Simulation summary

CoAgSn₄ in No. 123 by r2SCAN meta-GGA => N(E) within ~0.2 eV of EF 0.545 states/eV per atom, unscreened plasma energy averaged over polarisation directions 5.060 eV, in-plane Drude plasma frequency 5.074 eV, Drude plasma frequency for light polarized along c 5.031 eV, orientation-averaged ρλ product 13.56 10⁻¹⁶ Ω m², resistivity–mean free path product in the basal plane 14.56 10⁻¹⁶ Ω m²
K₂TiTaO₆ in No. 225 by GGA-PBEsol => N(E) within ~0.2 eV of EF 0.467 states/eV per atom, G_VRH 106.2 GPa, E_Hill 265.2 GPa, elastic stiffness constant C11 369.9 GPa, elastic stiffness constant C12 78.97 GPa, elastic stiffness constant C44 85.86 GPa
L21 Rh₂CuSn by r2SCAN meta-GGA => N(E) within ~0.2 eV of EF 0.383 states/eV per atom, mean magnitude of the group velocity on the Fermi surface 5.415 10⁵ m/s, G_VRH 72.84 GPa, E_Hill 194.8 GPa, elastic stiffness constant C11 252.7 GPa, elastic stiffness constant C12 172.7 GPa
SbAlB₂P₄ in No. 6, at the lattice parameters of GaAlB₂P₄ by GGA-PBEsol => N(E) within ~0.2 eV of EF 0.294 states/eV per atom
Sr2Ag3In in Cm, at 3 GPa by r2SCAN+SOC => N(E) within ~0.2 eV of EF 0.553 states/eV per atom
La₅Ag in No. 123, +2% (110) biaxial strain by HSE06 hybrid DFT => N(E) within ~0.2 eV of EF 1.408 states/eV per atom, E_strain 3.360 meV/atom, mean in-plane stress σ∥ (positive = tensile) 0.700 GPa
AgTi₄SnC₂ in No. 187, at the lattice parameters of MgTi₄SnC₂ by HSE06 hybrid DFT => N(E) within ~0.2 eV of EF 0.452 states/eV per atom
SnAg₄In₃ in No. 187 by HSE06 hybrid DFT (remark: doubtful) => N(E) within ~0.2 eV of EF 0.341 states/eV per atom
MgMnP in No. 129 by r2SCAN meta-GGA => N(E) within ~0.2 eV of EF 0.320 states/eV per atom, DOS spin polarization near EF 41.79 %, highest spin magnetic moment among all atomic sites 2.488 Bohr magnetons
Pt₃Cu₂ in No. 166, at 4 GPa by GGA-PBEsol => N(E) within ~0.2 eV of EF 0.818 states/eV per atom
Sn₂In₂Te₅ in No. 164 by DFT-LDA => N(E) within ~0.2 eV of EF 0.313 states/eV per atom
HfPt₂Ga in No. 194 by DFT-LDA => N(E) within ~0.2 eV of EF 0.436 states/eV per atom
YPt3P in P4mm, -3% biaxial strain in the (001) plane, other dimensions held by HSE06 hybrid DFT => N(E) within ~0.2 eV of EF 0.285 states/eV per atom, E_strain 43.04 meV/atom, mean in-plane stress σ∥ (positive = tensile) -14.33 GPa
Ta6O in C2/m, -1.2% biaxial strain in the (001) plane by r2SCAN meta-GGA => N(E) within ~0.2 eV of EF 0.487 states/eV per atom, E_strain 5.041 meV/atom, mean in-plane stress σ∥ (positive = tensile) -4.213 GPa
Hf2MoCu in Fm-3m, on the lattice of Hf2MoPd by GGA-PBEsol => N(E) within ~0.2 eV of EF 0.713 states/eV per atom, mean magnitude of the group velocity on the Fermi surface 4.051 10⁵ m/s
Hf3C2O in P-3m1 by GGA-PBEsol => N(E) within ~0.2 eV of EF 0.290 states/eV per atom, G_VRH 136.7 GPa, E_Hill 341.1 GPa, elastic stiffness constant C11 430.0 GPa, elastic stiffness constant C12 137.7 GPa, elastic stiffness constant C13 129.9 GPa
ZrPd₂ in No. 70 by HSE12 => N(E) within ~0.2 eV of EF 0.161 states/eV per atom
B2 MnPd in Pm-3m by rVV10 (remark: not the ground state) => N(E) within ~0.2 eV of EF 0.602 states/eV per atom, DOS spin polarization near EF -55.34 %, highest spin magnetic moment among all atomic sites 3.894 Bohr magnetons [experiment: MnPd (P4/mmm): ordered moment = 4.4 μB (for Mn, neutron diffraction)]
cubic Laves phase NbCr₂, +0.8% uniaxial deformation along [001] by MS-B86bl => N(E) within ~0.2 eV of EF 1.067 states/eV per atom, E_strain 0.224 meV/atom, applied uniaxial stress (σ > 0 for tension) 0.772 GPa
B2 CoGa in Pm-3m by HSE06 hybrid DFT => N(E) within ~0.2 eV of EF 0.278 states/eV per atom, mean magnitude of the group velocity on the Fermi surface 4.161 10⁵ m/s
Ba₂ZnCuAl₆ in No. 166 by HISS => N(E) within ~0.2 eV of EF 0.420 states/eV per atom
AgAl₇ in No. 65 by DFT-LDA (remark: doubtful) => N(E) within ~0.2 eV of EF 0.323 states/eV per atom
Sc2PBi in P63/mmc, at 1.5 GPa by LAK => N(E) within ~0.2 eV of EF 0.450 states/eV per atom
B1 CdSe, +1% (001) biaxial strain by r2SCAN meta-GGA => N(E) within ~0.2 eV of EF 0.160 states/eV per atom, mean magnitude of the group velocity on the Fermi surface 3.048 10⁵ m/s, E_strain 1.773 meV/atom, mean in-plane stress σ∥ (positive = tensile) 1.207 GPa